Computed values

Formula  Symmetry  Method  Remark  K$_{0}$ [GPa]
monoclinic ordered Ba$_{1.5}$Sr$_{0.5}$PdO$_{3}$  C2  MACE-MPA-0 (machine-learned potential)  -  78
SnGe  Pmma  PET-MAD-S 1.6 (machine-learned potential)  -  49
hexagonal Sc$_{3}$RuCo$_{2}$Ga$_{3}$  P-62m  SevenNet-l3i5 (machine-learned potential)  -  131
tetragonal LaPd$_{5}$Al$_{4}$  P4/mmm  PET-OMat-S (machine-learned potential)  -  120
tetragonal Pt$_{2}$CuZn  I4/mmm  PET-OMAD-S (machine-learned potential)  -  195
cubic Ba$_{3}$GaO  Pm-3m  WC  -  39
orthorhombic LiZn$_{2}$ScO$_{4}$  Aem2  rigid-ion Morse (force field)  doubtful: it relaxed to a cell whose proportions differ from the given one's by over 8%  94
monoclinic TaPt$_{6}$Ni$_{2}$  C2/m  EAM (force field)  -  251
Al5GaNP3As2  Pm  PET-OMAD-S (machine-learned potential)  -  82
trigonal GaAl$_{2}$Bi$_{3}$  P3m1  PET-OMat-S (machine-learned potential)  -  37
Fe3Pt2PdNi6  Pmm2  EAM (force field)  -  168
tetragonal Sr$_{2}$Ni$_{3}$ZnGe$_{4}$  P-4m2  PBEsol  -  93